Simulation summary

When ZnVO3 in Pnma is calculated with r2SCAN+U, the electron effective mass m_n* (density of states) is 2.3 m0, the N_c at 300 K is 8.8e+19 cm^-3, the energy offset of the next same-spin conduction band is 0.55 eV, the m_h* is 3.3 m0, the hole DOS effective mass is 5.0 m0 and the effective density of states in the valence band at 300 K is 2.8e+20 cm^-3.

When hexagonal Rb2Te in P6_3/mmc is calculated with r2SCAN+rVV10, the electron effective mass m_n* (density of states) is 0.26 m0, the N_c at 300 K is 3.2e+18 cm^-3, the E_CB2 − E_CB1 is 1.61 eV, the m_h* is 0.67 m0, the hole DOS effective mass is 0.76 m0 and the effective density of states in the valence band at 300 K is 1.7e+19 cm^-3.